Formula; Symmetry; Case; Functional; r2SCAN resistivity of a square wire of width 8 nm at 300 K, including any spin-orbit correction [μΩ-cm]
Pd3Zn2; Cmmm, no. 65; spin-orbit: if heavy; r²SCAN; 19.3